DFT results

Ti2IrPdAl2 (space group P-6m2) by r2SCAN meta-GGA => width of the energy range where the principal components of Re ε differ in sign 0.00 eV, ⟨ε2^inter⟩ (800–2500 nm) 51
Sr2Pt4AuSn3 (space group P-4m2) by r2SCAN meta-GGA => width of the energy range where the principal components of Re ε differ in sign 0.00 eV, ⟨ε2^inter⟩ (800–2500 nm) 32
Hf2Rh5Ir (space group Pbam) by r2SCAN meta-GGA => width of the energy range where the principal components of Re ε differ in sign 0.00 eV, ⟨ε2^inter⟩ (800–2500 nm) 42
Sr2Cu3AuGe4 (space group P-4m2) by r2SCAN meta-GGA => width of the energy range where the principal components of Re ε differ in sign 0.00 eV, ⟨ε2^inter⟩ (800–2500 nm) 30
MgNiZn3 (space group P1) by r2SCAN meta-GGA => width of the energy range where the principal components of Re ε differ in sign 0.00 eV, ⟨ε2^inter⟩ (800–2500 nm) 46
LaMgAg (space group P-6m2) by r2SCAN meta-GGA => width of the energy range where the principal components of Re ε differ in sign 0.00 eV, ⟨ε2^inter⟩ (800–2500 nm) 54
Zr2Ni9Zn (space group P4/mmm) by r2SCAN meta-GGA => width of the energy range where the principal components of Re ε differ in sign 0.00 eV, ⟨ε2^inter⟩ (800–2500 nm) 36
Ca6MgGa5 (space group Cmmm) by r2SCAN meta-GGA => width of the energy range where the principal components of Re ε differ in sign 0.00 eV, ⟨ε2^inter⟩ (800–2500 nm) 19